HSE06 predicts that BiLu2Sb [No. 166] has a lowest optical phonon at the zone centre (negative if imaginary) of 81.68 cm⁻¹.

SevenNet-l3i5 (machine-learned potential) predicts that NbO8TiV2 [No. 21] has a lowest optical phonon at the zone centre (negative if imaginary) of -678.9 cm⁻¹.

MACE-MPA-0 (machine-learned potential) predicts that Cr5CuSe8 [No. 216] has a lowest optical phonon at the zone centre (negative if imaginary) of 78.02 cm⁻¹.

PET-OMat-S (machine-learned potential) gives Co3Cu4Pt [No. 10] a lowest optical phonon at the zone centre (negative if imaginary) of 94.71 cm⁻¹.

SevenNet-0 (machine-learned potential) predicts that CoCrIrSn [No. 216] has a lowest optical phonon at the zone centre (negative if imaginary) of -26.55 cm⁻¹.

SevenNet-l3i5 (machine-learned potential) gives AgLaO3 [No. 40] a lowest optical phonon at the zone centre (negative if imaginary) of 88.27 cm⁻¹.

EAM (force field) gives Ni5Ag4 [I4/m] a lowest optical phonon at the zone centre (negative if imaginary) of -38.58 cm⁻¹.

rVV10 predicts that C8H5ClN4 [No. 2] has a lowest optical phonon at the zone centre (negative if imaginary) of 35.18 cm⁻¹.

MACE-MPA-0 (machine-learned potential) predicts that Li2NaP2Y [No. 164] has a lowest optical phonon at the zone centre (negative if imaginary) of 134.2 cm⁻¹.

PET-MAD-S 1.6 (machine-learned potential) predicts that AlGa5N3P3 [No. 8] has a lowest optical phonon at the zone centre (negative if imaginary) of 86.75 cm⁻¹.

PBEsol predicts that Pd2SnZr2 [No. 127] has a lowest optical phonon at the zone centre (negative if imaginary) of 70.31 cm⁻¹.

PBEsol predicts that hexagonal La2O3 (-2% biaxial strain in the (11-20) plane) has a lowest optical phonon at the zone centre (negative if imaginary) of 107.7 cm⁻¹, a mean electronic relative permittivity of 4.922 and a long-wavelength refractive index (mean over directions) of 2.219. Experiment gives unstrained La2O3 (P-3m1) an electronic permittivity of 4 (from refractive index squared) and a refractive index of 1.89 (at 2000 nm).

PET-OMAD-S (machine-learned potential) gives CaS3Sn2 [No. 139] a lowest optical phonon at the zone centre (negative if imaginary) of 48.04 cm⁻¹.

PBEsol gives Cs2F6Ge [No. 225] a lowest optical phonon at the zone centre (negative if imaginary) of 58.90 cm⁻¹, a mean electronic relative permittivity of 2.110, a long-wavelength refractive index (mean over directions) of 1.452 and a birefringence (extraordinary less ordinary index) of 0.000.

PET-OMAD-S (machine-learned potential) predicts that Pb3S6Sn2Zn [No. 12] has a lowest optical phonon at the zone centre (negative if imaginary) of -90.97 cm⁻¹.

PET-OMat-S (machine-learned potential) predicts that HfAu5 [Cmmm] has a lowest optical phonon at the zone centre (negative if imaginary) of 51.92 cm⁻¹.

PBEsol predicts that Ge3Sn [No. 115] has a lowest optical phonon at the zone centre (negative if imaginary) of 61.13 cm⁻¹.

EAM (force field) gives AlPt5 [No. 123] a lowest optical phonon at the zone centre (negative if imaginary) of 45.80 cm⁻¹.

MACE-MPA-0 (machine-learned potential) predicts that SrPdCuGe2 [I-4m2] has a lowest optical phonon at the zone centre (negative if imaginary) of 46.35 cm⁻¹.

PET-OMAD-S+D3(BJ) (machine-learned potential) predicts that CO2 [R-3c] (at 2 GPa) has a lowest optical phonon at the zone centre (negative if imaginary) of 34.54 cm⁻¹.

PET-OMAD-S+D3(BJ) (machine-learned potential) gives Cl6HfKRb [No. 82] a lowest optical phonon at the zone centre (negative if imaginary) of 30.21 cm⁻¹.

MACE-MPA-0 (machine-learned potential) gives Ca2O5Ti2 [No. 47] a lowest optical phonon at the zone centre (negative if imaginary) of -86.33 cm⁻¹.

PET-OMat-S (machine-learned potential) gives Ni5RuSi6 [No. 25] (remark: doubtful: it relaxed to a cell whose proportions differ from the given one's by over 8%) a lowest optical phonon at the zone centre (negative if imaginary) of 86.17 cm⁻¹.

PBEsol predicts that BiK2Na [No. 194] has a lowest optical phonon at the zone centre (negative if imaginary) of 31.87 cm⁻¹.

SevenNet-l3i5+D3(BJ) (machine-learned potential) predicts that I6MgNaY [No. 149] has a lowest optical phonon at the zone centre (negative if imaginary) of 28.06 cm⁻¹.

PBEsol gives MgPtRhSc [No. 216] a lowest optical phonon at the zone centre (negative if imaginary) of 135.0 cm⁻¹.

PBEsol predicts that Mo15Se19Sn2 [No. 167] (-3% biaxial strain in the (0001) plane, other dimensions held) has a lowest optical phonon at the zone centre (negative if imaginary) of 30.44 cm⁻¹.

SG4 predicts that PuRh3 [No. 221] has a lowest optical phonon at the zone centre (negative if imaginary) of 103.2 cm⁻¹.

r2SCAN gives Au2CuSn [Fm-3m] a lowest optical phonon at the zone centre (negative if imaginary) of 72.06 cm⁻¹.

HSE06+D3 predicts that CF4 [No. 15] (at 2 GPa) has a lowest optical phonon at the zone centre (negative if imaginary) of 56.06 cm⁻¹.

r2SCAN gives Ag2S4SiZn [No. 82] a lowest optical phonon at the zone centre (negative if imaginary) of 37.54 cm⁻¹.

MACE-MPA-0+D3(BJ) (machine-learned potential) predicts that As2O9S2 [No. 14] (at 1 GPa) has a lowest optical phonon at the zone centre (negative if imaginary) of 33.71 cm⁻¹.